DFT results

optB88-vdW//rev-vdW-DF2 predicts that the elementary step RuCl2(CO)3* + Zn* → RuCl(CO)3* + ZnCl* on Ru(0001) (remark: this method puts whole depositions too far uphill) has a reaction energy with each species adsorbed separately of -0.24 eV.